Calculated properties

compound & space group & case & functional & remark & result \\
\hline
cubic cobalt aluminide & Pm$\bar{3}$m & B at a vacancy trap on the Al sublattice, B adjacent to 8 Co and 6 Al, including the cost of creating the vacancy, alpha-rhombohedral boron as B source, elemental reservoir for the removed Al & r2SCAN+rVV10 on rescaled r2SCAN geometries & not checked against measurements; run without spin, though r2SCAN would give the crystal moments & heat of solution without zero-point correction 2.22 eV \\
*CHCHCHCHCH + *O → *CHCHCCHCH + *OH on Ni(111) & - & - & harmonic transition-state theory on RPBE//rev-vdW-DF2 & - & common logarithm of the rate constant of the forward reaction in s⁻¹ per site, at 200 °C and unit coverages 2.2; common logarithm of the rate constant of the forward reaction in s⁻¹ per site, at 300 °C and unit coverages 4.2; common logarithm of the rate constant of the forward reaction in s⁻¹ per site, at 400 °C and unit coverages 5.5; log10(k$_{rev}$/s⁻¹) at 300 °C, per site at unit coverages 3.9 \\
the reaction CNH2* → CNH* + H* on Si-terminated tetragonal WSi2(112) & - & - & r2SCAN+rVV10//rev-vdW-DF2 & the same calculation in rev-vdW-DF2 missed its lab check; the surface itself rearranges & activation barrier relative to the adsorbed reactant 1.12 eV \\
cubic rhodium & Fm$\bar{3}$m & under [100] uniaxial tensile stress & r2SCAN & run without spin, though a magnetic state lies lower at the highest stress; past the first instability in r2SCAN & frequency of the softest non-translational phonon mode in a small supercell under 12.5% tensile strain (negative values denote imaginary modes) -2.04 THz; frequency of the softest non-translational phonon mode in a small supercell under 15% tensile strain (negative values denote imaginary modes) -2.98 THz; frequency of the softest non-translational phonon mode in a small supercell under 22.5% tensile strain (negative values denote imaginary modes) -3.92 THz \\
complexation of aqueous [CrO$_{2}$(OH)$_{2}$] by HF to form [CrO$_{2}$F(OH)] with loss of H$_{2}$O & - & - & ωB97M-V/C-PCM//B3LYP-D4 with no outer waters & not checked against measurements, and ωB97M-V/SMD's mean absolute error on binding constants is 8.1 log units & common logarithm of the reaction equilibrium constant at 25 °C 0.8 \\
shorted capacitor of wurtzite Al0.67Sc0.33N (0001) on Ti-ended TiN(111) and under Ru(0001) & - & 8 cation planes thick, ordered alloy with zigzag chains of the rarer cation, rock-salt TiN and hcp Ru strained to fit the film, abrupt single-domain model, polarized away from the top interface & RPBE on r2SCAN+rVV10 geometries & not checked against measurements; the bottom electrode is strained by up to 5.6% & electric field across the film thickness (negative when opposing the polarisation) 0.7 MV/cm \\
hcp Ru(10-10) with one adsorbed Ti atom per cell & - & cut with its top layer 0.78 Å above the next, 92 Å² surface cell & r2SCAN + Boltzmann transport & this method missed its lab check & complement of the specularity parameter, 1 - p (0 for specular scattering) 0.703; direction-averaged (ρ − ρ$_{bulk}$)·d per surface of a thick film 4.76 μΩ cm nm; thickness-normalised excess resistivity Δρ·d for one surface of a thick film, current in the [1$\bar{2}$10] direction 6.06 μΩ cm nm; thickness-normalised excess resistivity Δρ·d for one surface of a thick film, current in the [0001] direction 3.44 μΩ cm nm; diffuse electron scattering cross section per defect 23.0 Å²; excess ρ·t over the clean surface for a normalized defect density of 1 nm⁻² 1.55 μΩ cm nm \\
Al(dmap)(CH3)2 adsorbed on Al/Ni-terminated NiAl(110) & - & dmap: 1-dimethylamino-2-propoxide & optB88-vdW//rev-vdW-DF2 & the same calculation in rev-vdW-DF2 missed its lab check & adsorption energy, with more negative values meaning stronger binding -1.56 eV; ΔE$_{form}$, energy zero set by solid Al and CH$_{4}$, H$_{2}$O, NH$_{3}$ and H$_{2}$ gases 2.34 eV \\
gas-phase dissociation AsMe2Ph⁺ → AsMe2⁺ + Ph & - & - & ωB97M-V//ωB97X-D3(BJ) & not checked against measurements & D(0 K) 3.28 eV \\
H$_{3}$O⁺-assisted cleavage of the Ti–N bond in TiF$_{3}$-NH$_{2}$ (a model cluster for the oxidized titanium nitride surface) by HF in water & - & reactants plus 3 explicit H2O, preformed etchant complex conc. 1 M, incoming group attaches to the metal first & ωB97M-V/SMD//B3LYP-D4 & this method missed its lab check; includes the metal's uptake of water; the metal may hold too few waters & complexation free energy at 25 °C (reactant complex minus separated reactants) -100.2 kJ/mol; free energy of TS1 (Ti–F formation with H transfer) relative to the isolated reactants at 25 °C -59.0 kJ/mol; Gibbs free energy change from the separated reactants to the bond-intact intermediate bearing a new non-water ligand on the metal center at 25 °C -127.2 kJ/mol; Gibbs free energy of TS2 (Ti–N bond cleavage with H transfer) relative to the separated reactants at 25 °C -64.8 kJ/mol; ΔG of the product complex vs. separated reactants (25 °C) -175.3 kJ/mol \\
aqueous reaction C6H15FSi4 (SMILES F[Si]12C[SiH]3C[SiH](C[SiH](C3)C1)C2) + H2O → C6H17FOSi4 (SMILES C[SiH]1C[SiH]2C[SiH](C1)C[Si](O)(F)C2) & - & solutes in molecular (undissociated) form, 1 M in pure water, implicit solvation only & ωB97M-V/C-PCM//B3LYP-D4 & checked against only a few measurements & free-energy change ΔG from reactants to products at 25 °C -60.0 kJ/mol \\
single-silanol-terminated (101) surface of α-cristobalite SiO$_{2}$ with a hydroxyl density of 4.9 nm⁻² & - & etch step (*O)3SnF + HF(g) → (*O)2SnF2···*OH (HF adding across the Sn-O back bond; Sn in place of the reacting Si atom), lateral cell size: 1.63 nm² & transition-state theory on rev-vdW-DF2//r2SCAN+rVV10 & r2SCAN+rVV10 missed its lab check on barriers & log₁₀ of the barrier-crossing rate (s⁻¹ per free site) from the gas phase at 600 °C and 1 Torr 4.2 \\
Mg/Si co-substituted wurtzite GaN with cation-site fractions of 25% Mg and 25% Si & - & fully relaxed, single Ga$_{24}$Mg$_{12}$Si$_{12}$N$_{48}$ SQS, single domain & LDA & the same calculation in r2SCAN+rVV10 missed its lab check & piezoelectric coefficient d$_{33}$ 4.6 pm/V; piezoelectric coefficient d$_{31}$ -2.1 pm/V; piezoelectric coefficient d$_{15}$ -3.4 pm/V; film piezoelectric modulus d33,f under substrate clamping, along c 3.32 pm/V \\
bare Ir(111) & - & C atom (in C2H6In; bonded to 3 H and In; one of 2 alike) of the adsorbed product of the step InMe3 → InMe2* + Me*, coverage 0.98 per nm² & r2SCAN ΔSCF on r2SCAN+rVV10 geometries & its lab check passed, but had no case like this; the product may have lower forms & binding energy of the C 1s photoemission line (zero at the Fermi level, calibrated using one measured line) 282.59 eV \\
H penetration TS at RhAl(110) (Al/Rh-terminated) & - & the most weakly bound atom of an adsorbed layer of 10.6 H atoms/nm² (8 per cell), with the others left on the surface, between its most stable site up to 2.15 Å deep and that 2.15 to 4.3 Å deep & rev-vdW-DF2 & - & H z-coordinate relative to the top atoms of the clean slab (positive towards vacuum) -2.23 Å; nearest-neighbor H–Rh distance 1.67 Å; nearest-neighbor H–Al distance 1.78 Å; distance between H and its nearest H neighbour in the adsorbed layer 3.46 Å; Bader charge on H -0.48 e \\
Cu$_{2}$O(100) surface bearing 5.6 bridging OH groups per nm², representing the native oxide of copper & - & reaction OH* + Hacac → acac* + H2O (Hacac = acetylacetone (enol)), 1.43 nm² periodic slab model & r2SCAN+rVV10 & this method missed its lab check on barriers & energy barrier with respect to the adsorbed state 0.66 eV; E$_{TS}$ − E(separated reactants) -0.24 eV \\
hafnium oxide & - & primary O recoil, monoclinic baddeleyite structure, axes a < b < c, β = 99°, bonded to 4 Hf, 192-atom cell at 0 K, kicked about 3° off the line of one of its bonds, towards that neighbour, 3° from pointing at a bonded neighbour, 53° from the c axis, on a line that passes 0.1 Å from the Hf atom 2.1 Å ahead, one trajectory after a recoil of 35.7 eV & r2SCAN molecular dynamics & the pseudopotentials are a few % off in the closest collision & PE at 312.71 fs, referenced to the perfect lattice 14.91 eV; PE at 470.2 fs, referenced to the perfect lattice 12.35 eV \\
In-Zn-O in the amorphous phase (In:Zn at. ratio 1:3) & - & Zn atom (bonded to 4 O at 1.94 to 2.02 Å), quenched sample no. 1, free of defects & HSE06 on r2SCAN geometries & such values missed their lab check; a learned potential made the glass & ⁶⁷Zn NMR quadrupolar coupling parameter C_Q 16.2 MHz \\
GaN & P63mc & wurtzite structure, under a constant hydrostatic tension of 2 GPa, in shear on (0001) along [1-100], other stresses relaxed, stress and strain counted from the hydrostatic state & r2SCAN & - & change in volume when sheared to 35.9% strain -3.0 % \\
amorphous phosphosilicate with a 1:8 phosphorus-to-silicon atom ratio (represented by Si$_{32}$P$_{4}$O$_{74}$) & - & one CO2 molecule, at the minimum-energy site of one simulation cell, centre 2.64 Å from the closest atom of the guest-free glass, closest contact C···O = 2.68 Å & r2SCAN on r2SCAN+rVV10 geometries & not checked against measurements; the glass is a bond-switching model & energy of solution from the gas phase (negative if energetically favourable) -0.18 eV \\
amorphous MoO$_{3}$ with 4.1 OH/nm² (model of the native oxide on Mo) & - & reaction O-H* + Ru(acac)2(CO)2 → O-Ru(acac)(CO)2* + Hacac (Ru(acac)2(CO)2 = bis(acetylacetonato)dicarbonylruthenium), 1.46 nm² periodic slab model & r2SCAN+rVV10 & not checked against measurements; one patch of a glass that a learned potential made & energy of the separated products relative to the separated reactants -0.58 eV \\
clean Si(111)-2×2 with adatoms & - & reaction Si2H6(g) → Si2H5* + H* (dissociative adsorption; Si2H5 goes to the Si rest atom and H to the Si adatom) at an adatom and the nearest rest atom (bare Si and bare Si), 1.54 nm² cell & RPBE//r2SCAN+rVV10 & not checked against measurements & ΔE$_{ads}$ before reaction (negative if bound) 0.18 eV; reaction energy relative to the separated reactants -1.30 eV \\
exchange reaction VCl$_{4}$(g) + Al(CH$_{3}$)$_{3}$(g) → V(CH$_{3}$)Cl$_{3}$(g) + Al(CH$_{3}$)$_{2}$Cl(g) & - & - & transition-state theory with Eckart tunneling on PW6B95-D3(BJ)//ωB97X-D3(BJ) & not checked against measurements; part of the path wasn't followed, so the barrier may be higher; overstated, as the saddle lies below the reactants & log₁₀ of the rate coefficient in cm³ molecule⁻¹ s⁻¹ at 100 °C in the high-pressure limit -12.4; log₁₀ of the rate coefficient in cm³ molecule⁻¹ s⁻¹ at 200 °C in the high-pressure limit -13.0; log₁₀ of the rate coefficient in cm³ molecule⁻¹ s⁻¹ at 300 °C in the high-pressure limit -13.2; log₁₀ of the rate coefficient in cm³ molecule⁻¹ s⁻¹ at 400 °C in the high-pressure limit -13.4 \\
amorphous InGaZnO$_{4}$ (a-InGaZnO$_{4}$) & - & O atom (bonded to 2 In and 2 Zn; 3.26 Å from the defect) at an O vacancy holding one H (charge -1; as H on metal; the missing O was bonded to 3 In and 1 Zn; nearest metals Zn at 1.5 Å, Zn at 1.7 Å, Zn at 1.8 Å, Zn at 2.4 Å and Zn at 3.2 Å) & LAK on r2SCAN geometries & such values missed their lab check; a learned potential made the glass; metals trap two of the electrons, and in HSE06 such forms are almost never as stable as charge +1; includes a lasting rearrangement of the glass & ¹⁷O quadrupole coupling C_Q (eQV_zz/h) -2.84 MHz \\